DFT results

Q: What does r2SCAN meta-GGA give for Cd₂S₂Se₃Zn₃ [R3m] (-2% biaxial strain in the (11-20) plane)?
A: The lowest zone-center optical phonon frequency (negative if imaginary) is 27.36 cm⁻¹.

Q: What does SevenNet-0 (machine-learned potential) give for the Sc-Ru-Pt compound Sc₃Ru₂Pt [P4/mmm]?
A: The lowest zone-center optical phonon frequency (negative if imaginary) is 57.70 cm⁻¹.

Task: estimate the r2SCAN meta-GGA result for Ca₄Cs₂KRbSb₄ [I4mm] (-0.5% uniaxial strain along [100]).
Answer: lowest zone-center optical phonon frequency (negative if imaginary) 37.54 cm⁻¹, ⟨ε∞⟩ 5.500 and static refractive index n(0) averaged over directions 2.345

Task: estimate the DFT (PBEsol) result for TaW₂MoP₄ (tantalum tungsten molybdenum phosphide) [C2].
Answer: lowest zone-center optical phonon frequency (negative if imaginary) 122.1 cm⁻¹, λe-ph 0.353 and conduction-electron mean free path at 300 K 6.858 nm